Computed values

Compound, Symmetry, Functional, Result
CuGa, P-3m1, DFT (r2SCAN), ρ 7.94 g/cm3; cohesive energy of the solid 3.43 eV per atom; total density of states (TDOS) at E_F 0.263 per eV per atom
ThPtSn, F-43m, DFT (r2SCAN), ρ 11.54 g/cm3; E_compound − E_competing phases -111 meV/atom; cohesive energy of the solid 6.11 eV per atom